Simulation summary

[rigid-ion Morse (force field)] MgZnSiGeO6 in R3: elastic constant C44 = 63.45 GPa, highest zone-centre vibration of the computed cell = 893.4 cm⁻¹, energy of mixing from MgZnGe2O6 and MgZnSi2O6 in the R3 structure = 9.067 meV/atom, Poisson's ratio (Hill average) = 0.304, longitudinal speed of sound in a polycrystal = 7.976 km/s, transverse speed of sound in a polycrystal = 4.232 km/s
[PBEsol] YInN2 in R-3m, neutral N vacancy, 28-atom cell (remark: doubtful): net spin moment of the cell = 0.258 μB, largest spin moment on one atom = 0.017 μB
[LDA] Ag in Fm-3m: mean Fermi velocity = 14.15 10⁵ m/s
[PBEsol] PtCu4 in Immm: lattice constant a = 2.664 Å, lattice constant b = 3.521 Å, lattice constant c = 12.98 Å, density = 12.26 g/cm³, mean distance to the nearest neighbour = 2.511 Å, shortest distance between two atoms = 2.488 Å
[PBE] W2CoB2 in Immm, (100) surface plane, film 9.5 angstroms in thickness: work function = 4.75 eV
[PBEsol] Ta2NbSi6 in C222, Zr substituting for Nb, 1-in-4 replacement: density of states within about 0.4 eV of the Fermi level = 0.305 states/eV per atom
[PBEsol] BaCP2 in R-3m: lattice constant a = 5.186 Å, lattice constant c = 17.27 Å, density = 2.617 g/cm³, mean distance to the nearest neighbour = 2.046 Å, shortest distance between two atoms = 1.649 Å
[r2SCAN] ferrous sulfide (FeS), Li substituting for Fe in a sheet, doped with 5.56% lithium: work function = 4.86 eV
[r2SCAN+rVV10] boron nitride (BN) in P-6m2, neutral N self-interstitial, 36 atoms/cell: largest shift of a host atom = 0.759 Å
[PBE+U] NaScZn4N4 in P2/m: mean electron mass = 0.18 m_e
[r2SCAN] TiP-type ZrAs in P63/mmc, neutral B interstitial, 32-atom cell: density of states within about 0.4 eV of the Fermi level = 0.417 states/eV per atom
[PBEsol] Ti4CN in I-4m2: lattice constant a = 4.157 Å, lattice constant c = 8.803 Å, density = 4.748 g/cm³, mean distance to the nearest neighbour = 2.056 Å, shortest distance between two atoms = 2.045 Å
[revTPSS] CdSnS2 in R3m (remark: doubtful): hole mass (harmonic mean over directions) = 0.985 m_e
[HSE06] Mg2CaCl6 in C2/m, sheet, number of layers: 1: theoretical smallest direct gap = 7.100 eV
[RPBE] ordered Si0.5Sn0.5 in P-6m2, (0001) surface plane, 7.0 Å thick hydrogen-passivated film: ionization energy = 4.40 eV
[r2SCAN] SiP, sheet: ionization energy = 6.03 eV
[LDA] HfSSe, sheet (remark: doubtful): ionization energy = 6.73 eV
[r2SCAN] Rb3CuO2 in P2_1/c, neutral missing O atom (6-fold site), 24 atoms/cell: mean outward shift of the defect site's first shell of neighbours = -0.058 Å, largest shift of a host atom = 0.196 Å
[PBEsol] Ba2NbSnO6 in P4/mmm, neutral missing O atom (next to 1 Nb and 1 Sn), 30 atoms/cell: mean outward shift of the defect site's first shell of neighbours = -0.234 Å, largest shift of a host atom = 0.528 Å
[r2SCAN+D3(BJ)] TiSn2S4Se2 in P3m1, neutral Se vacancy (next to 3 Ti), 36-atom cell: mean outward shift of the defect site's first shell of neighbours = 0.261 Å, largest shift of a host atom = 0.288 Å
[rev-vdW-DF2] cadmium(II) chloride (CdCl2) in R-3m, sheet, 2-layer stack: cleavage energy = 0.20 J/m2
[LDA] InLiO in P4/mmm, (110) surface plane, film 8.3 angstroms in thickness: density of states within about 0.2 eV of the Fermi level = 0.151 states/eV per atom
[rSCAN] pyrochlore bismuth pyrostannate: hole mass (harmonic mean over directions) = 3.402 m_e
[GFN1-xTB (tight binding)] NbW3S8 in Pmm2: density of states within about 0.4 eV of the Fermi level = 0.307 states/eV per atom
[PBE] Hf4CP4 in I4/mmm, (100) surface plane, film 6.8 angstroms in thickness: work function = 4.31 eV
[PBE+D3(BJ)] NbWS2Te2 in P3m1, As substituting for Te (next to 3 W), 1 in 8 (remark: doubtful: the average over energy may be far from the value at the Fermi level itself, and can even change the other way): density of states within about 0.4 eV of the Fermi level = 0.594 states/eV per atom
[PBEsol] Li2Mg3As2Se in P4/mmm, neutral missing Se atom, 32-atom host supercell, chemical potentials taken from the elemental phases: defect formation energy = 3.17 eV
[HSE06@PBE] In2AlSb3 in P3m1, (11-20) surface plane, film 9.1 angstroms in thickness: theoretical band gap = 1.26 eV
[SevenNet-0+D3(BJ) (machine-learned potential)] HfZrGe2O8 in I-4, neutral missing O atom (site 1 of 2), 24-atom host supercell, chemical potentials taken from the elemental phases: defect formation energy = 4.22 eV
[MACE-MPA-0 (machine-learned potential)] MoSiC2 in R3m, (11-20) surface plane, film 9.3 angstroms in thickness: surface energy = 2.01 J/m2
[optB88-vdW] PdAu in R-3m (remark: doubtful): density of states within about 0.4 eV of the Fermi level = 0.612 states/eV per atom
[HSE06@PBE] NaLiSiH6 in F-43m, neutral interstitial O, 36 atoms/cell: theoretical widest gap near the Fermi level = 2.923 eV, theoretical gap between filled and empty levels = 2.923 eV